Task: estimate the hybrid DFT (HSE06) result for ordered Ba<sub>1.5</sub>Sr<sub>0.5</sub>GeO<sub>4</sub> (Amm2).
Answer: computed smallest direct gap 4.429 eV

Task: estimate the ωB97X result for KMgBiI6 (P312).
Answer: computed smallest direct gap 7.644 eV